Simulation summary

gas-phase reaction GeCl3(NHtBu) → GeCl3 + NHtBu by r2SCAN-D4//PBE0-D3(BJ) (remark: not checked against measurements) -> bond dissociation enthalpy at 298 K 299.5 kJ/mol
the gas-phase reaction BMe2(nBu) → BMe2 + nBu by PBE0-D3(BJ) (remark: not checked against measurements) -> bond dissociation enthalpy at 298 K 404.5 kJ/mol, reaction entropy at 298 K and 1 bar 190 J/(mol K)
gas-phase reaction ZnMe(NEtMe) → ZnMe + NEtMe by PBE0-D3(BJ) (remark: not checked against measurements) -> bond dissociation enthalpy at 298 K 277.6 kJ/mol, reaction entropy at 298 K and 1 bar 164 J/(mol K)
gas-phase reaction AsMe2(OtBu) → AsMe2 + OtBu by r2SCAN-D4//PBE0-D3(BJ) (remark: not checked against measurements) -> bond dissociation enthalpy at 298 K 283.3 kJ/mol
gas-phase reaction AlHCl2 → AlHCl + Cl by ωB97M(2)//PBE0-D3(BJ) (remark: not checked against measurements) -> bond dissociation enthalpy at 298 K 492.8 kJ/mol
gas-phase reaction ScCp2(OEt) → ScCp2 + OEt by CCSD(T)//PBE0-D3(BJ) (remark: not checked against measurements) -> bond dissociation enthalpy at 298 K 460.2 kJ/mol
gas-phase reaction Sb(iPr)3 → Sb(iPr)2 + iPr by ωB97M-V//PBE0-D3(BJ) -> bond dissociation enthalpy at 298 K 217.8 kJ/mol, Gibbs energy of reaction at 298 K and 1 bar 157 kJ/mol, Gibbs energy of reaction at 500 K and 1 bar 116 kJ/mol, Gibbs energy of reaction at 700 K and 1 bar 75 kJ/mol
the gas-phase reaction InMe2(OtBu) → InMe2 + OtBu by ωB97M(2)//PBE0-D3(BJ) (remark: not checked against measurements) -> bond dissociation enthalpy at 298 K 346.8 kJ/mol
gas-phase reaction Cr(CO)5(PEt3) → Cr(CO)5 + PEt3 by CCSD(T)//PBE0-D3(BJ) (remark: the program warned about an electronic state) -> bond dissociation enthalpy at 298 K 224.3 kJ/mol
gas-phase reaction SnMe3(Me-amd) → SnMe3 + Me-amd, Me-amd: N,N'-dimethylacetamidinato by CCSD(T)//PBE0-D3(BJ) (remark: not checked against measurements; the program warned about an electronic state) -> bond dissociation enthalpy at 298 K 328.9 kJ/mol
gas-phase reaction AlMe2(OtBu) → AlMe(OtBu) + Me by PBE0-D3(BJ) (remark: not checked against measurements) -> bond dissociation enthalpy at 298 K 331.4 kJ/mol, reaction entropy at 298 K and 1 bar 155 J/(mol K)
gas-phase reaction TaHF4 → TaF4 + H by ωB97M(2)//PBE0-D3(BJ) (remark: not checked against measurements) -> bond dissociation enthalpy at 298 K 288.3 kJ/mol
gas-phase reaction Ta(CF3)F4 → TaF4 + CF3 by r2SCAN-D4//PBE0-D3(BJ) -> bond dissociation enthalpy at 298 K 248.6 kJ/mol
the gas-phase reaction YCp3(SMe2) → YCp3 + Me2S by CCSD(T)//PBE0-D3(BJ) (remark: not checked against measurements) -> bond dissociation enthalpy at 298 K 66.3 kJ/mol
the gas-phase reaction ZnH(NH2) → ZnH + NH2 by ωB97M-V//PBE0-D3(BJ) (remark: not checked against measurements) -> bond dissociation enthalpy at 298 K 358.1 kJ/mol, Gibbs energy of reaction at 298 K and 1 bar 317 kJ/mol, Gibbs energy of reaction at 500 K and 1 bar 289 kJ/mol, Gibbs energy of reaction at 700 K and 1 bar 261 kJ/mol
gas-phase reaction InMe(NH2)2 → InMe(NH2) + NH2 by PBE0-D3(BJ) (remark: not checked against measurements) -> bond dissociation enthalpy at 298 K 297.0 kJ/mol, reaction entropy at 298 K and 1 bar 166 J/(mol K)
gas-phase reaction In(acac) → In + acac, acac: acetylacetonato by ωB97M(2)//PBE0-D3(BJ) (remark: not checked against measurements; spin-orbit coupling is treated only roughly) -> bond dissociation enthalpy at 298 K 379.2 kJ/mol
gas-phase reaction BF → B + F by r2SCAN-D4//PBE0-D3(BJ) (remark: not checked against measurements) -> bond dissociation enthalpy at 298 K 748.9 kJ/mol
gas-phase reaction Si(iPr)Cl3 → SiCl3 + iPr by CCSD(T)//PBE0-D3(BJ) -> bond dissociation enthalpy at 298 K 370.6 kJ/mol
the gas-phase reaction Y(vinyl)Cl2 → YCl2 + vinyl by CCSD(T)//PBE0-D3(BJ) (remark: not checked against measurements) -> bond dissociation enthalpy at 298 K 343.6 kJ/mol
gas-phase reaction ZrPh(OMe)3 → Zr(OMe)3 + Ph by r2SCAN-D4//PBE0-D3(BJ) (remark: not checked against measurements) -> bond dissociation enthalpy at 298 K 312.8 kJ/mol
gas-phase reaction GeCl3(OtBu) → GeCl2(OtBu) + Cl by ωB97M(2)//PBE0-D3(BJ) -> bond dissociation enthalpy at 298 K 382.0 kJ/mol
gas-phase reaction Ga(NMe2)(OH)2 → Ga(OH)2 + NMe2 by r2SCAN-D4//PBE0-D3(BJ) (remark: not checked against measurements) -> bond dissociation enthalpy at 298 K 273.1 kJ/mol
gas-phase reaction Ag(hfac)(PEt3) → Ag(hfac) + PEt3, hfac: hexafluoroacetylacetonato by ωB97M-V//PBE0-D3(BJ) (remark: not checked against measurements) -> bond dissociation enthalpy at 298 K 172.4 kJ/mol, Gibbs energy of reaction at 298 K and 1 bar 123 kJ/mol, Gibbs energy of reaction at 500 K and 1 bar 85 kJ/mol, Gibbs energy of reaction at 700 K and 1 bar 48 kJ/mol
gas-phase reaction SnF2(OH)2 → SnF2(OH) + OH by ωB97M(2)//PBE0-D3(BJ) (remark: not checked against measurements) -> bond dissociation enthalpy at 298 K 368.9 kJ/mol
the gas-phase reaction SbCl3(CO) → SbCl3 + CO by ωB97M-V//PBE0-D3(BJ) (remark: not checked against measurements; a ligand is only loosely held) -> bond dissociation enthalpy at 298 K 8.0 kJ/mol, Gibbs energy of reaction at 298 K and 1 bar -24 kJ/mol, Gibbs energy of reaction at 500 K and 1 bar -49 kJ/mol, Gibbs energy of reaction at 700 K and 1 bar -73 kJ/mol
gas-phase reaction InF → In + F by CCSD(T)//PBE0-D3(BJ) (remark: not checked against measurements; spin-orbit coupling is treated only roughly) -> bond dissociation enthalpy at 298 K 516.4 kJ/mol
gas-phase reaction SiHMe3 → SiHMe2 + Me by CCSD(T)//PBE0-D3(BJ) -> bond dissociation enthalpy at 298 K 379.6 kJ/mol
gas-phase reaction SiCl3(NMe2) → SiCl2(NMe2) + Cl by ωB97M(2)//PBE0-D3(BJ) -> bond dissociation enthalpy at 298 K 464.5 kJ/mol
gas-phase reaction Si(NH2)2(NMe2)2 → Si(NH2)2(NMe2) + NMe2 by CCSD(T)//PBE0-D3(BJ) (remark: not checked against measurements) -> bond dissociation enthalpy at 298 K 418.9 kJ/mol
gas-phase reaction Cr(PF3)6 → Cr(PF3)5 + PF3 by ωB97M-V//PBE0-D3(BJ) (remark: this method missed its lab check) -> bond dissociation enthalpy at 298 K 188.4 kJ/mol, Gibbs energy of reaction at 298 K and 1 bar 120 kJ/mol, Gibbs energy of reaction at 500 K and 1 bar 73 kJ/mol, Gibbs energy of reaction at 700 K and 1 bar 26 kJ/mol
the gas-phase reaction TaCpCl4 → TaCl4 + Cp by r2SCAN-D4//PBE0-D3(BJ) (remark: not checked against measurements) -> bond dissociation enthalpy at 298 K 258.9 kJ/mol